{"compound": "MnRuP2", "space_group": "P21/m", "system": "-4.5% biaxial strain in the (100) plane, other dimensions held", "method": "rev-vdW-DF2", "electronic DOS in a window of about ±0.2 eV centered on the Fermi energy [states/eV per atom]": 0.381, "strain-induced change in total energy [meV/atom]": 90.95, "⟨σ∥⟩ (tension positive) [GPa]": -29.49}
{"compound": "hexagonal NbCo6Ge6", "space_group": "P6/mmm", "method": "MACE-MPA-0 (machine-learned potential)", "Hill shear modulus [GPa]": 77.04, "Hill Young's modulus EH [GPa]": 201.8, "elastic stiffness c11 [GPa]": 281.8, "elastic stiffness c12 [GPa]": 129.7, "elastic stiffness c13 [GPa]": 100.3, "elastic stiffness c33 [GPa]": 368.7}
{"compound": "monoclinic SnGeSi2O8", "space_group": "Pm", "method": "r2SCAN+D3(BJ)-ATM", "E_form [eV/atom]": -2.3}
{"compound": "trigonal Cd4Hg2S3Se3", "space_group": "P-3m1", "method": "PBE", "E_form [eV/atom]": -0.3}
{"compound": "monoclinic ScCu4In3O8", "space_group": "C2/m", "system": "+1.6% biaxial strain parallel to (001)", "method": "PBE", "mean atomic volume [Å^3/atom]": 14}
{"compound": "tetragonal RuPt", "space_group": "P4/mmm", "method": "r2SCAN", "mean atomic volume [Å^3/atom]": 14}
{"compound": "Ga2AsBi", "space_group": "P3m1", "method": "MACE-MPA-0 (machine-learned potential)", "bulk modulus B [GPa]": 42}
{"compound": "orthorhombic CrSBr", "space_group": "Pmmn", "method": "r2SCAN+rVV10", "remark": "doubtful: it includes the strain energy of another functional's geometry", "E_form [eV/atom]": -1.2}